Simulation summary

According to DFT-PBEsol, a 2D slab of S₃Sb₂ has an electron affinity χ of 4.25 eV.

At the PBE+D3(BJ) level, a 2D slab of Br₆CdSn (lattice fixed to that of ZnSnBr₆) shows an electron affinity χ of 4.96 eV.

At the DFT-PBEsol level, a sheet of ZrPtSe2Te2 (-1.5% biaxial strain in its plane) (remark: doubtful) shows an electron affinity χ of 4.52 eV.

At the DFT-r2SCAN level, a 2D slab of CdF₂ shows an electron affinity χ of 4.57 eV.

At the PBE+D3 level, a sheet of Bi2S3 shows an electron affinity χ of 5.30 eV.

At the rSCAN level, a 2D slab of S₂W shows an electron affinity χ of 4.04 eV.

According to RPBE, a 2D slab of BN has an electron affinity χ of 1.17 eV.

According to SCAN, a 2D slab of Cl₂Sn (lattice fixed to that of PbCl₂) has an electron affinity χ of 4.40 eV.

At the LDA+SOC level, a 2D slab of ordered Hf₀.₅Zr₀.₅Se₃ (+1% in-plane biaxial strain) (remark: doubtful) shows an electron affinity χ of 5.20 eV.

At the DFT-HSE06 level, a 2D slab of MoTe₂ (+6% in-plane biaxial strain) shows an electron affinity χ of 4.42 eV.

According to DFT (LDA), a 2D slab of ordered SnS₁.₂₅Se₀.₇₅ (uniaxial strain of +0.5% in the sheet plane, transverse to the shortest primitive vector) (remark: doubtful) has an electron affinity χ of 5.38 eV.

According to DFT-PBE, a sheet of WSeTe has an electron affinity χ of 3.63 eV.